First-principles data

Formula; Symmetry; Case; Method; Remark; Result; experiment
wurtzite Al0.67Sc0.33N(0001) capacitor with short-circuited Pt(111) electrodes; -; 8 cation planes thick, ordered alloy with zigzag chains of the rarer cation, fcc Pt strained to fit the film, abrupt single-domain model, with 1/3 N added for each outermost cation at its top interface, polarized toward the top interface, at the interface that the polarization points away from; r²SCAN+rVV10; not checked against measurements; "density of atomic contacts across the interface between film-side N and electrode-side Pt 10.9 per nm²; shortest contact distance between film N and electrode Pt atoms 2.09 Å; average N–Pt contact length (N in the film, Pt in the electrode) 2.12 Å; density of atomic contacts across the interface between film-side Sc and electrode-side Pt 14.5 per nm²; shortest contact distance between film Sc and electrode Pt atoms 2.66 Å; average Sc–Pt contact length (Sc in the film, Pt in the electrode) 3.32 Å"; -
W (110), bare; -; "reaction AlCl3 → AlCl2* + Cl* at a full inhibitor layer of (dimethylamino)trimethylsilane (bound by SiMe3(NMe2) → SiC5H14N* + ½ H2; 2.0 per nm²), less one molecule per cell,, 1.48 nm² cell, gas at 10 Pa"; transition-state theory on optB88-vdW//r²SCAN+rVV10; "not checked against measurements; with estimated vibrations"; "activation energy for reaction out of the adsorbed state from the Arrhenius equation at 250 °C 0.16 eV; log10(k/s⁻¹) from the adsorbed state at 250 °C 11.6; log10(k_−1/s⁻¹) for the reverse step at 250 °C 12.2; log10 of the gross forward rate per site in s⁻¹ at 250 °C, not corrected for the reverse reaction 4.3"; -
MeOH adsorbed on bare Ge(100), with buckled dimers (p(2×2)); -; coverage 0.78 per nm², intact; ωB97M-V//r²SCAN+rVV10; the same calculation in r2SCAN+rVV10 missed its lab check; binding energy to the surface (negative if bound) -0.97 eV; -
InGaZnO4 (amorphous); -; "O atom (bonded to 3 In and 1 Zn; 2.98 Å from the defect) at interstitial H (charge -1; as H on metal; nearest metals In at 1.9 Å, In at 2.0 Å, Zn at 3.3 Å, Zn at 3.3 Å and Ga at 3.3 Å)"; r²SCAN; "such values missed their lab check; a learned potential made the glass; usually not the lowest form at this charge; the sign means little, as η is near 1"; "¹⁷O NMR quadrupolar coupling parameter C_Q 2.31 MHz; η_Q 0.91"; -
gaseous ReO(OH); -; name: hydroxooxorhenium; binary-encounter-Bethe (BEB) theory on Hartree-Fock orbitals with an ωB97M-V threshold; "not checked against measurements; Hartree-Fock's electronic state may differ from DFT's"; "total electron ionization cross section at 10 eV 0.145 Å²; total electron ionization cross section at 12 eV 0.513 Å²; total electron ionization cross section at 15 eV 1.23 Å²; total electron ionization cross section at 20 eV 2.88 Å²; total electron ionization cross section at 30 eV 5.26 Å²; total electron ionization cross section at 50 eV 7.28 Å²"; -
pseudomorphic Ti on Nb(100); -; -; r²SCAN+rVV10; this method missed its lab check on wetting; "energy per atom to add ML 1, referenced to strain-free bulk metal (negative if wetting) -0.49 eV; energy per atom to add ML 2, referenced to strain-free bulk metal 0.22 eV; energy per atom to add ML 3, referenced to strain-free bulk metal 0.06 eV; change in surface energy on adding the first monolayer, relative to the bulk metal -0.72 J/m²; energy released per atom on forming the first monolayer from free gas-phase atoms (positive if exothermic) 5.36 eV; ΔE_bury per atom (first ML beneath one substrate layer) 0.63 eV"; -
Pt; Fm-3m; interstitial F, under 1 bar of F2, if no compound forms; RPBE on rescaled r²SCAN geometries; "not checked against measurements; run without spin, though r2SCAN would give the crystal moments"; "log₁₀ c_eq (dissolved F atoms per host atom, T = 100 °C) -39.9; log₁₀ c_eq (dissolved F atoms per host atom, T = 400 °C) -23.9; log₁₀ c_eq (dissolved F atoms per host atom, T = 800 °C) -16.4"; -
the reaction AlH(CH3)Cl* → AlH(CH3)* + Cl* on Al/Ni-terminated NiAl(110); -; -; rev-vdW-DF2; this method puts whole depositions too far uphill; ΔE of reaction with adsorbates at infinite separation 0.43 eV; -
a 4-atom Ru cluster on Ru(0001); -; unreacted with the surface; PBEsol; "the same calculation in r2SCAN+rVV10 missed its lab check; a larger cell may hold a lower, longer shape"; energy of the heaped or upright form less the flat-lying form 1.63 eV; -
a (001) superlattice of anatase TiO2 and GeO2; -; 3 and 1 cation planes in turn, stress-free, space group P-4m2, the ideal anatase cell's axes a ≤ b; r²SCAN+rVV10; this method missed its lab check; "wavenumber of the soft transverse optical phonon polarised along a 274 1/cm; soft-mode frequency ω_s in the b direction 274 1/cm; frequency of the soft mode polarized along c 411 1/cm; fractional soft-mode contribution to ε_ion along a 0.46; soft-mode dielectric strength normalised to the sum over all polar phonons (E ∥ b) 0.46; soft-mode share of the c-axis lattice permittivity 0.95"; -
diamond cubic Si; -; substitutional Pd, net spin 0 μB at charge +2 and 1 μB at charge +1; DD-r²SCAN; -; "(+2/+1) double donor level above the valence band 0.04 eV; (+2/+1) double donor level below the conduction band 1.11 eV"; Si (Fd-3m): defect level above the valence band 0.08 eV (for Pd, double donor, substitutional), defect level above the valence band 0.14 eV (single crystal, for Pd, double donor, substitutional)
H interstitial in amorphous In-Ga-Zn-O (In:Ga:Zn = 3:1:2); -; -; HSE06 (relaxed in HSE06); "a learned potential made the glass; not checked against measurements; in r2SCAN it would probably ionise first at some sites"; σ of the lowest single-hop E_m over sites (H transfer from metal to metal, charge -1) 0.40 eV; -
amorphous Ga2O3; -; "Ga atom (neighbours O at 1.92, 1.97, 1.97, 1.99 and 2.05 Å; H at 1.72 Å; nearest metal Ga at 2.69 Å; 1.72 Å from the defect) at interstitial H (charge -1; as H on metal; nearest metals Ga at 1.7 Å, Ga at 1.8 Å, Ga at 2.6 Å, Ga at 3.2 Å and Ga at 3.4 Å)"; HSE06 on r²SCAN geometries; "such values missed their lab check; a learned potential made the glass; usually not the lowest form at this charge"; "C_Q(⁷¹Ga) 6.7 MHz; η_Q 0.72"; -
the reaction TiCl2* + H* → TiCl* + HCl* on N/Ti-terminated TiN(100); -; -; rev-vdW-DF2; "the saddle is only one stage's, and another may be higher; freeing the products takes more than this barrier; DFT didn't follow the whole path; a reactant or product has no intact minimum"; "r(Ti···Cl) of the scissile bond in the transition structure 3.53 Å; transition-state Cl–H distance for the bond being formed 1.30 Å; modulus of the imaginary harmonic frequency of the transition structure on a rigid slab 47 1/cm; transition-state net Bader charge of the adsorbate 0.13 e; ZPE(TS) − ZPE(reactant state) 0.01 eV"; -
amorphous In-Ga-Zn oxide (In:Ga:Zn = 10:1:1); -; O atom (bonded to 4 In at 2.11 to 2.39 Å), defect-free, quenched sample 1; r²SCAN with semicore states; "such values missed their lab check; a learned potential made the glass"; ¹⁷O NMR quadrupolar coupling parameter C_Q 3.28 MHz; -
hydrogenated amorphous silicon carbide (SiC:H) with 42% H (modelled as Si40C44H60); -; reaction Si-CH3 + NH3 → Si-NH2 + CH4 of one molecule with one Si-CH3 bond, at one 1.87 Å bond picked for a low transition state, with the attacked Si bonded to 1 H and 3 C, and the leaving C to 3 H and 1 Si at angles of 107°, 112° and 114° to the bond, at the transition state; r²SCAN+rVV10; the glass is a bond-switching model; "partial-Hessian imaginary frequency (remaining host atoms fixed) 625 1/cm; distance between the attacked Si and the leaving C 2.47 Å; separation between the Si under attack and the incoming molecule's N 1.88 Å; N–H distance (N from the molecule, H the transferred atom) 1.10 Å; distance between the leaving C and the transferred H 1.70 Å"; -
m-ZrO2; -; Rh substituting for Zr, net spin 0 μB at charge -1 and 1 μB at charge -2; r²SCAN; "one charge is never the lowest (negative U); the carrier changes its orbital on the way; the host also self-traps holes; such barriers missed their lab check, and real ones can be far lower"; "height of the crossing point above the initial-state minimum in the configuration coordinate diagram, hole capture at q = -2 1.12 eV; hole capture barrier from Marcus theory (initial charge state -2) 1.08 eV"; -
zinc-blende InP; -; O substituting for P, charge 0, spin 1/2, about Td symmetry, nucleus: P with 4 In at 2.56 Å, 10.22 Å from the atom with the most spin, mean of 4 alike; HSE06; -; spin-up minus spin-down electron count in the atom's Voronoi cell 0.001 electrons; -
Si-doped polar orthorhombic HfO2 (Pca2₁) with Si on 6.25% of cation sites; -; (001) film at -3% biaxial strain, one quasi-random Hf30Si2O64 cell, lowest unconstrained path found for polarization reversal in 32 formula units; r²SCAN+rVV10; -; "V‡ per cation site 31.72 Å³; calculated energy gap (at the transition state) 4.83 eV"; -
diamond (C); -; substitutional Na, neutral, 3 unpaired electrons, 1e20 defects/cm³; r²SCAN + T-matrix and Boltzmann transport; "this method missed its lab check; leaves out scattering by the defect's spin or reorientation; rough, as a distortion around the defect is nearly unstable"; "phonon thermal conductivity k_ph at 300 K for a Casimir length of 20 nm 62.4 W/mK; phonon thermal conductivity k_ph at 300 K for a Casimir length of 100 nm 172 W/mK; phonon thermal conductivity k_ph at 300 K for a Casimir length of 1000 nm 360 W/mK"; -
Ir; #225; Ir-site Al impurity at the edge dislocation (b = 1/2⟨110⟩), Burgers vector 1/2⟨110⟩, line along ⟨112⟩, glide plane (111), one defect per 9.4 Å of line; PBEsol; -; "Al nearest-neighbour distance at the dislocation core 2.55 Å; Löwdin charge on Al at the dislocation core -0.53 e; separation between the most favourable binding site and the centre of the dislocation core 3.4 Å; excess Voronoi cell volume at its preferred segregation site in the solute-free core 8.3 %"; -
the gas-phase dissociative ionization e⁻ + LaF2 → LaF⁺ + F + 2 e⁻; -; -; PBE0-D3(BJ)//ωB97X-D3(BJ); not checked against measurements; thermodynamic energy threshold E_thr at 0 K 12.08 eV; -
amorphous Al2O3 with 7.2 OH per nm²; -; "reaction [C2H3O2]* + MoF6 → F* + [C2H3O2]MoF5* at a full inhibitor layer of acetic acid (bound by AcOH + OH* → C2H3O2* + H2O; 5.4 per nm²), less one molecule per cell,, 1.11 nm² cell"; r²SCAN+rVV10; "not checked against measurements; one patch of a glass that a learned potential made; the reference layer relaxed to a lower form; the slab has a lower form"; ΔE_r for forming the adsorbed products from the non-interacting reactants 0.06 eV; -
Ga/P co-substituted anatase TiO2 with 1 Ga and 1 P on the Ti sublattice per 16 f.u.; -; lowest arrangement found, stress-free, space group P1, the ideal anatase cell's axes a ≤ b, single domain at 0 K and fixed strain; r²SCAN+rVV10 with PBEsol's Born charges and ε∞; "this method missed its lab check; the cell is polar, so this may be a frozen ferroelectric's response"; "b-axis large-signal dielectric constant κ for a ±1 MV/cm field swing 47.7; induced polarization along b at 1 MV/cm (stiffer sense) 4.11 μC cm⁻²; b-axis energy storage density (ESD) at 1 MV/cm in the stiffer sense 2.04 J/cm³; ΔP_b from 0 to 1 MV/cm (E ∥ b, softer sense) 4.16 μC cm⁻²; stored energy density U under an electric field of 1 MV/cm in the more polarizable sense along b 2.07 J/cm³"; -